Crystal & Symmetry & System & Functional & Remark & Density of states within about 0.4 eV of the Fermi level [states/eV per atom] \\
\hline
AlCu intermetallic & R-3m & Zn_Al defect, 1 in 16 & PBE & - & 0.321 \\
AuSn4 & C2/c & - & r2SCAN+SOC & - & 0.378 \\
manganese & Im-3m & - & PBE & doubtful & 1.968 \\
SnSi2Ge3 & P3m1 & - & WC & - & 0.080 \\
palladium diselenide & Pa-3 & Bi_Se defect, 1 in 16 & r2SCAN & - & 0.542 \\
LaCu2Ge2 & I4/mmm & Ru substituting for Cu, 1 in 10 & PBE & - & 0.369 \\
W3GeSi5 & Cm & Al_Si defect (site 1 of 5), 1 in 15 & PBE & - & 0.179 \\
δ′-NbN & P63/mmc & Ti substituting for Nb, 25% Ti & r2SCAN & - & 0.301 \\